formula; space group; system; functional; remark; a_iso(²⁷Al) [MHz]; ²⁷Al anisotropic hyperfine constant b (A∥ = a + 2b) [MHz]
α-Al2O3; R-3c; Cl on O's site next to N on O's site, charge +1, spin 1/2, about C1 symmetry, nucleus: Al with 4 O at 1.75 to 2.13 Å, 1 N at 2.02 Å and 1 Cl at 2.15 Å, 2.02 Å from the atom with the most spin; PBEsol on HSE06 geometries; the isotropic part lacks core polarization; 3.83; 2.69
wurtzite AlN; P6₃mc; K replacing Al (K_Al), charge +1, spin 3/2, about C3v symmetry, nucleus: Al with 4 N at 1.86 to 1.91 Å, 1.91 Å from the atom with the most spin, mean of 3 alike; r2SCAN on HSE06 geometries; "a state with opposed spins is lower; the ground state is unsure; the isotropic part lacks core polarization"; -7.61; 0.19